DFT results

gaseous SiMe3(OMe), name: methoxytrimethylsilane / ωB97X-D3(BJ) / maximum C-Si-O angle: 110 degrees